First-principles data

crystal	case	method	remark	result
gas-phase reaction ZnCl(OEt) → Zn(OEt) + Cl	-	PBE0-D3(BJ)	-	bond dissociation enthalpy at 298 K 431.0 kJ mol⁻¹; ΔS(298 K, 1 bar) for the reaction 131 J/(mol K)
gas-phase reaction FeCl → Fe + Cl	-	ωB97M-V//PBE0-D3(BJ)	unsure, as CCSD(T) disagrees; spin-contaminated; a ground state's spin is unsure	bond dissociation enthalpy at 298 K 341.1 kJ mol⁻¹; free energy change ΔG for the reaction at 298 K, 1 bar 312 kJ mol⁻¹; free energy change ΔG for the reaction at 500 K, 1 bar 292 kJ mol⁻¹; free energy change ΔG for the reaction at 700 K, 1 bar 272 kJ mol⁻¹
gas-phase reaction Mo(MeCp)(CO)2(NO) → Mo(CO)2(NO) + MeCp	-	CCSD(T)//PBE0-D3(BJ)	not checked against measurements; a large T1 diagnostic; the program warned about an electronic state	bond dissociation enthalpy at 298 K 536.1 kJ mol⁻¹
gas-phase reaction WOBr4 → WOBr3 + Br	-	CCSD(T)//PBE0-D3(BJ)	-	bond dissociation enthalpy at 298 K 201.2 kJ mol⁻¹
gas-phase reaction SiMe3(StBu) → SiMe3 + StBu	-	PBE0-D3(BJ)	not checked against measurements	bond dissociation enthalpy at 298 K 361.7 kJ mol⁻¹; ΔS(298 K, 1 bar) for the reaction 182 J/(mol K)
the gas-phase reaction IrCp(CO)(PH3) → IrCp(PH3) + CO	-	CCSD(T)//PBE0-D3(BJ)	not checked against measurements; a species has a lower, rearranged form	bond dissociation enthalpy at 298 K 291.8 kJ mol⁻¹
gas-phase reaction CdI → Cd + I	-	ωB97M-V//PBE0-D3(BJ)	-	bond dissociation enthalpy at 298 K 94.7 kJ mol⁻¹; free energy change ΔG for the reaction at 298 K, 1 bar 72 kJ mol⁻¹; free energy change ΔG for the reaction at 500 K, 1 bar 56 kJ mol⁻¹; free energy change ΔG for the reaction at 700 K, 1 bar 40 kJ mol⁻¹
gas-phase reaction WO2(OH)2 → WO2(OH) + OH	-	CCSD(T)//PBE0-D3(BJ)	not checked against measurements	bond dissociation enthalpy at 298 K 489.2 kJ mol⁻¹
gas-phase reaction IrCp(CO)(PMe3) → IrCp(PMe3) + CO	-	CCSD(T)//PBE0-D3(BJ)	not checked against measurements	bond dissociation enthalpy at 298 K 301.7 kJ mol⁻¹
gas-phase reaction HfCl(OMe)3 → Hf(OMe)3 + Cl	-	PBE0-D3(BJ)	not checked against measurements	bond dissociation enthalpy at 298 K 512.4 kJ mol⁻¹; ΔS(298 K, 1 bar) for the reaction 171 J/(mol K)
gas-phase reaction BiMe2(iBu) → BiMe2 + iBu	-	r2SCAN-D4//PBE0-D3(BJ)	not checked against measurements	bond dissociation enthalpy at 298 K 183.6 kJ mol⁻¹
the gas-phase reaction MnCp2 → MnCp + Cp	-	CCSD(T)//PBE0-D3(BJ)	not checked against measurements; a ground state's spin is unsure	bond dissociation enthalpy at 298 K 296.2 kJ mol⁻¹
gas-phase reaction Zr(NMe2)3(NEt2) → Zr(NMe2)3 + NEt2	-	ωB97M(2)//PBE0-D3(BJ)	not checked against measurements	bond dissociation enthalpy at 298 K 372.4 kJ mol⁻¹
the gas-phase reaction AlMe(NMe2)2 → AlMe(NMe2) + NMe2	-	CCSD(T)//PBE0-D3(BJ)	not checked against measurements	bond dissociation enthalpy at 298 K 386.2 kJ mol⁻¹
gas-phase reaction TaCl4(dmp) → TaCl4 + dmp	dmp: 3-dimethylaminopropyl	CCSD(T)//PBE0-D3(BJ)	not checked against measurements	bond dissociation enthalpy at 298 K 319.1 kJ mol⁻¹
gas-phase reaction CoCp(CO)(OH2) → CoCp(OH2) + CO	-	r2SCAN-D4//PBE0-D3(BJ)	this method missed its lab check; a ground state's spin is unsure	bond dissociation enthalpy at 298 K 188.7 kJ mol⁻¹
gas-phase reaction BiMe2I → BiMe2 + I	-	ωB97M-V//PBE0-D3(BJ)	not checked against measurements	bond dissociation enthalpy at 298 K 208.5 kJ mol⁻¹; free energy change ΔG for the reaction at 298 K, 1 bar 172 kJ mol⁻¹; free energy change ΔG for the reaction at 500 K, 1 bar 146 kJ mol⁻¹; free energy change ΔG for the reaction at 700 K, 1 bar 121 kJ mol⁻¹
gas-phase reaction GeMe2 → GeMe + Me	-	r2SCAN-D4//PBE0-D3(BJ)	a structure keeps a stray imaginary mode	bond dissociation enthalpy at 298 K 248.3 kJ mol⁻¹
gas-phase reaction SiCl(OH)3 → Si(OH)3 + Cl	-	ωB97M-V//PBE0-D3(BJ)	-	bond dissociation enthalpy at 298 K 503.0 kJ mol⁻¹; free energy change ΔG for the reaction at 298 K, 1 bar 461 kJ mol⁻¹; free energy change ΔG for the reaction at 500 K, 1 bar 432 kJ mol⁻¹; free energy change ΔG for the reaction at 700 K, 1 bar 404 kJ mol⁻¹
gas-phase reaction SbMe2(NiPr2) → SbMe2 + NiPr2	-	ωB97M(2)//PBE0-D3(BJ)	not checked against measurements	bond dissociation enthalpy at 298 K 224.1 kJ mol⁻¹
gas-phase reaction Ge(NMe2)3(OiPr) → Ge(NMe2)3 + OiPr	-	PBE0-D3(BJ)	not checked against measurements	bond dissociation enthalpy at 298 K 359.2 kJ mol⁻¹; ΔS(298 K, 1 bar) for the reaction 195 J/(mol K)
gas-phase reaction ScCp2(NH2) → ScCp2 + NH2	-	r2SCAN-D4//PBE0-D3(BJ)	not checked against measurements	bond dissociation enthalpy at 298 K 380.9 kJ mol⁻¹
gas-phase reaction SiMe3(NMe2) → SiMe3 + NMe2	-	ωB97M(2)//PBE0-D3(BJ)	not checked against measurements	bond dissociation enthalpy at 298 K 404.1 kJ mol⁻¹
the gas-phase reaction IrCp(chd) → Ir(chd) + Cp	chd: 1,3-cyclohexadiene	ωB97M(2)//PBE0-D3(BJ)	not checked against measurements	bond dissociation enthalpy at 298 K 560.2 kJ mol⁻¹